First-principles data

added carbon atom in amorphous Ta50N32O18, one periodic cell, energetically preferred site, d(Ta) = 2.18, 2.19, 2.21, 2.27, 2.27, 2.35 Å; r²SCAN (remark: a most stable site has a host atom moved to another place, and a lower one may have been missed; a learned potential made the glass); C vibrational frequency (frozen host, lowest of three modes) 562 1/cm; frequency of the second-lowest of the three carbon vibrational modes with the host held fixed 591 1/cm; ω_max of the three C vibrational modes in the frozen-host approximation 695 1/cm